## La4Zn2In (R-3m), neutral La-on-Zn antisite, 28-atom cell
HSE results
electronic DOS in a window of about ±0.4 eV centered on the Fermi energy: 0.795 states/eV per atom

## ordered GaTe0.5S0.5 (P-3m1, No. 164), nanosheet, 1L
DFT-LDA results
remark: doubtful
electron affinity χ: 4.22 eV

## uranium trialuminide (Pm-3m, No. 221), neutral V_{Al} defect, U-rich limit, 32-atom supercell
GGA-PBEsol results
E_form: 2.31 eV

## ZrW2Cr3N6 (P312, No. 149)
PBEsol+DMFT results
max. long-lived d moment (PM state): 1.364 Bohr magnetons
maximum instantaneous local moment of a d shell: 2.226 Bohr magnetons
quasiparticle mass renormalisation: 2.022